monoclinic hafnium oxide, In incorporated on the Hf sublattice complexed with Lu incorporated on the Hf sublattice, net spin 0 μB at charge 0 and 1 μB at charge -1 | DFT-HSE06 (remark: one charge is never the lowest (negative U); from an extrapolated curve; such values missed their lab check) | relaxation energy (charge 0, from the geometry of charge -1): 2.81 eV
4H-silicon carbide in P6_3mc, hexagonal, antisite Si on the C sublattice complexed with a F interstitial defect, on the quasi-cubic site of C, net spin 1 μB at charge +2 and 0 μB at charge +1, in a metastable form at charge +1 | DD-r2SCAN (remark: one charge is never the lowest (negative U); such values missed their lab check) | relaxation energy (charge +2, from the geometry of charge +1): 0.57 eV | Huang Rhys factor (charge +2, from the geometry of charge +1): 15 | effective phonon energy (charge +2, along the +2/+1 configuration coordinate): 34 meV | relaxation energy (charge +1, from the geometry of charge +2): 0.86 eV | Huang Rhys factor (charge +1, from the geometry of charge +2): 18 | effective phonon energy (charge +1, along the +2/+1 configuration coordinate): 46 meV
silicon, substitutional Sn atom complexed with a Ni interstitial defect, net spin 1 μB at charge +1 and 0 μB at charge 0 | DD-r2SCAN (remark: the pair isn't bound at some charges; such values missed their lab check) | relaxation energy (charge +1, from the geometry of charge 0): 0.08 eV | Huang Rhys factor (charge +1, from the geometry of charge 0): 5.1 | effective phonon energy (charge +1, along the +1/0 configuration coordinate): 15 meV | relaxation energy (charge 0, from the geometry of charge +1): 0.08 eV | Huang Rhys factor (charge 0, from the geometry of charge +1): 5.2 | effective phonon energy (charge 0, along the +1/0 configuration coordinate): 15 meV
MgO in Fm-3m, interstitial H, net spin 0 μB at charge +1 and 1 μB at charge 0 | DD-r2SCAN (remark: one charge is never the lowest (negative U); from an extrapolated curve; such values missed their lab check) | relaxation energy (charge 0, from the geometry of charge +1): 3.25 eV